{"compound": "a free-standing (101) film of 6 cation layers cut from polar orthorhombic (Pca21) Hf0.5Zr0.5O2", "system": "polar axis c, Hf and Zr in alternate planes, with 1 × (F⁻ added on the positive face and O replaced by F on the negative face) per 37 Å² cell", "method": "r2SCAN+rVV10", "remark": "not checked against measurements", "d_1,2 (cation layers numbered from the P+ surface) [angstrom]": 1.637, "d_2,3 (cation layers numbered from the P+ surface) [angstrom]": 1.898, "d_3,4 (cation layers numbered from the P+ surface) [angstrom]": 1.737, "d_4,5 (cation layers numbered from the P+ surface) [angstrom]": 1.947, "d_5,6 (cation layers numbered from the P+ surface) [angstrom]": 1.635}
{"compound": "unsupported (101) nanosheet comprising 5 cationic layers of t-ZrO₂ (P42/nmc)", "system": "indexing cell: 3.6 × 3.6 × 5.2 Å, adsorbates: none", "method": "r2SCAN+rVV10", "remark": "not checked against measurements", "vertical distance from cation layer 1 to cation layer 2, counted from the surface and averaged over the upper and lower faces [angstrom]": 2.905, "vertical distance from cation layer 2 to cation layer 3, counted from the surface and averaged over the upper and lower faces [angstrom]": 2.947}
{"compound": "m-HfO₂ (1̄01) slab in vacuum (P21/c, 8 cation layers)", "system": "35 Å² surface cell, 1 H₂O added to each of the top and bottom faces", "method": "r2SCAN+rVV10", "remark": "not checked against measurements", "vertical distance from cation layer 1 to cation layer 2, counted from the surface and averaged over the upper and lower faces [angstrom]": 1.854, "vertical distance from cation layer 2 to cation layer 3, counted from the surface and averaged over the upper and lower faces [angstrom]": 2.041, "vertical distance from cation layer 3 to cation layer 4, counted from the surface and averaged over the upper and lower faces [angstrom]": 1.976, "vertical distance from cation layer 4 to cation layer 5, counted from the surface and averaged over the upper and lower faces [angstrom]": 1.966}